{"compound": "C15 Cr₂Nb", "space_group": "Fd3̄m, cubic", "system": "T = 300 K", "method": "r²SCAN", "ω at 50% κ_ph accumulation [cm⁻¹]": 111, "ω at 90% κ_ph accumulation [cm⁻¹]": 239}
{"compound": "AgCr4SnSe8", "space_group": "F-43m", "system": "at 300 K", "method": "r²SCAN", "ω at 50% κ_ph accumulation [cm⁻¹]": 36, "ω at 90% κ_ph accumulation [cm⁻¹]": 101}